First-principles data

Task: estimate the r2SCAN result for the (105) surface of orthorhombic Y₃GeS₂ (Immm).
Answer: surface energy 0.8 J m-2

Task: estimate the r2SCAN result for the (100) surface of cubic BeS₃ (I4̄3m) (remark: perhaps lowered by a distortion).
Answer: surface energy 0.3 J m-2

Task: estimate the r2SCAN result for the (211) surface of tetragonal MgAl₂Te₄ (I4̄).
Answer: surface energy 0.5 J m-2

Q: What does r2SCAN+rVV10 give for the (221) surface of PaOs3B (Pm-3m)?
A: The surface energy is 3.2 J m-2.

Q: What does r2SCAN+rVV10 give for the (010) surface of Cd3O2Se (Cmcm)?
A: The surface energy is 0.4 J m-2.

Q: What does r2SCAN give for the (112) surface of orthorhombic Li₄Mg₄Pt₂Au₂In₃Al (Cmm2)?
A: The surface energy is 1.0 J m-2.

Task: estimate the r2SCAN result for the (103) surface of tetragonal FeNi₂ (I4/mmm).
Answer: surface energy 2.3 J m-2

Q: What does r2SCAN give for the (201) surface of tetragonal Hf₃Ge (P4₂/n)?
A: The surface energy is 2.1 J m-2.